When a neutral aluminum vacancy in NiAl (No. 221) (rich limits set by the pure elements or spontaneous vacancies, ignoring other compounds) is calculated with RPBE on r²SCAN geometries (remark: not checked against measurements; the vacancy reconstructs), the E_f (Ni-rich) is 0.81 eV and the E_f (Al-rich) is 1.86 eV. We ran r²SCAN on a free-standing 0.78 nm thick (001) film of MoSi2 (I4/mmm) (6 atomic layers, both faces Si-terminated and cut 1.29 Å above the next Mo layer, with 9.7 Cl atoms/nm² adsorbed in an ordered layer on the top face) and found that its adsorption height of Cl relative to the highest film atom is 2.04 Å and its shortest Cl–Si adsorbate–substrate distance is 2.04 Å. We ran LAK on r²SCAN geometries on an O atom (bonded to 1 In, 2 Ga and 1 Zn; to 2 In and 2 Zn without the defect; 2.40 Å from the defect) at interstitial H (charge -1; as H on metal; nearest metals Zn at 1.8 Å, In at 1.9 Å, Zn at 2.5 Å, In at 2.7 Å and Ga at 3.3 Å) in amorphous phase of In-Ga-Zn-O with 3:1:2 cation stoichiometry (remark: such values missed their lab check; a learned potential made the glass; usually not the lowest form at this charge; includes a lasting rearrangement of the glass; the sign means little, as η is near 1) and found that its electric quadrupole coupling constant C_Q of the O-17 nucleus is -1.59 MHz. When H2O adsorbed on a full inhibitor layer of methoxytrimethylsilane (bound by SiMe3(OMe) → SiC4H11O* + ½ H2; 2.7 per nm²) on pristine W(110) (1.48 nm² cell) is calculated with RPBE//r²SCAN+rVV10 (remark: r2SCAN+rVV10 missed its lab check on layers' densities and losses; some of the layer's molecules broke further as it was packed), the energy change on adsorption of the intact molecule (negative if bound) is 0.35 eV. When a nitrogen dopant on an oxygen site in beta-Ga₂O₃ (No. 12) (on the O site with 3 Ga neighbours at a mean 1.87 Å, net spin 1 μB at charge +2 and 0 μB at charge +1, in a metastable form at charge +2) is calculated with HISS (remark: the carrier changes its orbital on the way; such barriers missed their lab check, and real ones can be far lower), the classical barrier to electron trapping by the defect in charge state +2, from configuration-coordinate curves is 1.70 eV and the Marcus barrier height for electron trapping at the defect with charge +2 is 2.27 eV. When an N dangling bond (backed by three Ga) near the interface of SiO2 on GaN(1-100) (0.8 Å into the GaN from interface 1, total charge 0, reaction: N• + H2 → N-H + H) is calculated with r²SCAN+rVV10 (remark: one path at one site in one model; not checked against measurements), the activation energy of the forward reaction is 0.06 eV. When the dissociation step *Co(C₂H₅)Cl → *CoCl + *C₂H₅ on the (110) facet of CoAl terminated by both Al and Co is calculated with rev-vdW-DF2, the transition-state Co–C bond length for the bond being broken is 2.35 Å, the rigid-slab imaginary frequency at the first-order saddle point, given as a positive number is 79 cm⁻¹, the net Bader charge on the adsorbate in the activated complex is -0.71 e and the ZPE correction to the forward barrier is -0.03 eV. When the Ru monomer on a monolayer of Ta strained pseudomorphically to Mo(110) is calculated with RPBE (remark: not checked against measurements; the added element's arrangement is assumed), the surface migration energy by the hopping mechanism, easiest direction is 0.682 eV. We ran HSE06 on interstitial O near the interface of amorphous Al2O3 on amorphous InGaZnO4 (0.5 Å into the amorphous InGaZnO4 from interface 1, bonded to 1 O at charge +2, bonded to 2 Ga + 1 Zn at charge -2) (remark: one site in one model; includes a wider rearrangement of the stack; the defect moves or rebonds away from this site; this method missed its lab check) and found that its U_eff (q = 0) is 0.66 eV. When a neutral C atom interacting with a neutral Al atom in vacuum (lowest electronic state found, relative to the separate atoms) is calculated with scalar-relativistic PBE0 (remark: not checked against measurements), the interaction energy at a separation of 0.07 Å is 10149.9 eV, the interaction energy at a separation of 0.1 Å is 6034.0 eV, the interaction energy at a separation of 0.125 Å is 4237.9 eV, the interaction energy at a separation of 0.15 Å is 3127.7 eV, the interaction energy at a separation of 0.2 Å is 1898.7 eV and the interaction energy at a separation of 0.25 Å is 1258.6 eV. When [In(C₃H₄N₂)(OH)(H₂O)₄]²⁺ in aqueous solution (octahedral, singlet, ligand bound by 1 ring N, protonated at ring N; ligand, in any protonation state: imidazole) is calculated with ωB97M-V/SMD//B3LYP-D4 with no outer waters, the Wiberg bond order of the In–N(ring) bond is 0.43, the In-OH bond order (Wiberg) is 0.61 and the In–OH2 Wiberg bond index is 0.27. We ran PBEsol on the O site occupied by N in a stack of amorphous HfO₂ between two TaN(001) contacts (2.1 Å from the electrode's outer plane at interface 1, at a site bonded to 3 Hf + 1 Ta, 8.0×10¹³ per cm²) (remark: one site in one model; not checked against measurements) and found that its ΔEf at the gate-electrode Fermi level, N₂ and O₂ molecules as references is 2.28 eV. When SiHMe3 adsorbed on dried amorphous SiO2, with strained, exposed Si and 1.4 free OH per nm² (coverage 0.69 per nm², intact) is calculated with r²SCAN+rVV10 (remark: one small patch, and a learned potential made the glass; the surface is metastable, as it has a lower form; at best metastable, as a reacted form is lower in r2SCAN+rVV10), the min. d(H–Si), adsorbate H to surface Si is 1.70 Å, the largest change in Si–H bond distance upon adsorption is 0.067 Å and the largest change in Si–C bond distance upon adsorption is -0.025 Å. We ran r²SCAN on a lanthanum dopant on a magnesium site in rutile MgF₂ (remark: this charge state isn't settled) and found that its d_min(La–F), q = 0 is 2.34 Å and its La dopant offset from the lattice site at q = 0 is 0.15 Å. We ran ωB97M-V//PBE0-D3(BJ) on the gas-phase reaction Sn(OiPr)4 → Sn(OH)(OiPr)3 + propene (remark: not checked against measurements) and found that its reaction enthalpy at 298 K is 65.5 kJ mol⁻¹, its reaction free energy at 298 K and 1 bar is 4 kJ mol⁻¹, its reaction free energy at 500 K and 1 bar is -41 kJ mol⁻¹ and its reaction free energy at 700 K and 1 bar is -85 kJ mol⁻¹. We ran LAK on r²SCAN geometries on an O atom (bonded to 2 Ga and 2 Zn; 2.79 Å from the defect) at an O vacancy holding one H (charge +1; as H on metal; the missing O was bonded to 2 In, 1 Ga and 1 Zn; nearest metals Ga at 1.6 Å, Zn at 2.0 Å, In at 2.2 Å, In at 2.6 Å and Zn at 3.3 Å) in a-InGaZnO₄ model prepared by cooling at 3 K/ps (remark: such values missed their lab check; a learned potential made the glass) and found that its electric quadrupole coupling constant C_Q of the O-17 nucleus is 2.66 MHz. When randomly placed Ta vacancies in Ta2N (P-3m1) (6.1 per 100 lattice sites, or 9% of the Ta sites) is calculated with PBEsol, the electronic density of states at the Fermi energy, N(EF) is 0.39 states/(eV atom). We ran scalar-relativistic r²SCAN on a neutral Ga atom interacting with a neutral Se atom in vacuum (lowest electronic state found) and found that its E_HOMO at R = 1.2 Å is -4.30 eV, its E_HOMO at R = 1.3 Å is -4.76 eV, its E_HOMO at R = 1.4 Å is -5.16 eV, its E_HOMO at R = 1.5 Å is -5.51 eV, its E_HOMO at R = 1.6 Å is -5.80 eV and its E_HOMO at R = 1.8 Å is -6.25 eV. We ran r²SCAN ΔSCF on r²SCAN+rVV10 geometries on a Cl atom (in Cl5Si2; bonded to Si; one of 5 alike) of the adsorbed product of the step N-H* + Si2Cl6 → N-Si(SiCl3)Cl2* + HCl (SiCl3 = trichlorosilyl) on NH₂/NH-terminated β-Si₃N₄(0001) with 6.0 NH₂ nm⁻² and 6.0 NH nm⁻² (coverage 0.67 per nm²) (remark: not checked against measurements; the product may have lower forms) and found that its Cl 2p3/2 CLS vs. Si-bonded Cl in gas-phase Si₂Cl₆ is -1.73 eV, its initial-state contribution to the Cl 2p3/2 core-level shift relative to Cl bonded to Si in gas-phase Si₂Cl₆ is -0.97 eV and its final-state contribution to the Cl 2p3/2 core-level shift relative to Cl bonded to Si in gas-phase Si₂Cl₆ is -0.76 eV. When a single Cu adatom on Cu(100) with Pd in a quarter of its top layer is calculated with transition-state theory on PBEsol with r²SCAN+rVV10's prefactor (remark: not checked against measurements; the added element's arrangement is assumed), the surface-diffusion hop rate per path, lowest-barrier direction, 25 °C is 70 s⁻¹, the surface-diffusion hop rate per path, lowest-barrier direction, 100 °C is 10000 s⁻¹, the surface-diffusion hop rate per path, lowest-barrier direction, 250 °C is 2.9e+06 s⁻¹ and the surface-diffusion hop rate per path, lowest-barrier direction, 400 °C is 6.6e+07 s⁻¹. We ran HSE06-D3(BJ)//r²SCAN+rVV10 on HfCl4 adsorbed on a full inhibitor layer of aniline (bound by aniline + OH* → C6H6N* + H2O; 3.9 per nm²), less one molecule per cell, on a-Ta₂O₅ with a surface OH coverage of 4.7 per nm² (1.27 nm² cell) (remark: not checked against measurements; one patch of a glass that a learned potential made; the slab has a lower form) and found that its energy change on adsorption of the intact molecule (negative if bound) is -1.25 eV. When the reaction Rh(acac)(CO)2* + O* → Rh(acac)(CO)* + CO2* on Rh(111) precovered with 5.1 O per nm² (1.57 nm² cell, acac: acetylacetonate) is calculated with optB88-vdW//rev-vdW-DF2 (remark: the same calculation in rev-vdW-DF2 missed its lab check on clean surfaces' barriers; the barrier may be too low, as DFT didn't follow the whole path; DFT didn't follow the whole path), the reaction barrier referenced to the separately adsorbed reactants is 1.37 eV. We ran LAK on r²SCAN geometries on an In atom (bonded to 5 O; 2.87 Å from the defect) at an O vacancy holding one H (charge +1; as H on metal; the missing O was bonded to 1 In and 2 Ga; nearest metals Ga at 1.9 Å, In at 2.0 Å, Ga at 2.9 Å, In at 3.1 Å and Zn at 3.3 Å) in amorphous phase of In-Ga-Zn-O with 1:2:1 cation stoichiometry (remark: such values missed their lab check, which had only other elements; a learned potential made the glass; includes a lasting rearrangement of the glass) and found that its indium-115 quadrupolar coupling C_Q is 209 MHz. We ran ωB97M(2)//PBE0-D3(BJ) on the gas-phase reaction Hf(MeCp)2Me(OMe) + NH3 → Hf(MeCp)Me(NH2)(OMe) + MeCpH (remark: not checked against measurements) and found that its reaction enthalpy at 298 K is 83.0 kJ mol⁻¹.